Computed values

We ran r2SCAN on InAl2P2Sb (space group P3m1) (+1.2% equibiaxial strain in (0001)) and found that its lattice strain Δd/d0 of the (0001) planes is -0.582 %.
We ran r²SCAN+rVV10 on MnAu2Ga (space group Fm-3m) (+1.2% uniaxial strain along [110]) (remark: doubtful: the k-mesh, or the interpolation on it, may be too coarse) and found that its strain energy is 0.490 meV atom⁻¹ and its uniaxial stress σ (positive in tension) is 0.539 GPa.
When FeRuIr6 (space group Cmmm) is calculated with HSE06 (remark: not the ground state), the calculated electronic band gap is 0.00 eV.
When Ta2NbRh9 (space group P-3m1) is calculated with BEEF-vdW, the DOS within ~0.4 eV of EF is 0.663 states/eV per atom.